First-principles data

HSE06 hybrid DFT gives monoclinic Sn3Nb4O16 in #12 an E_form of -2.3 eV atom⁻¹.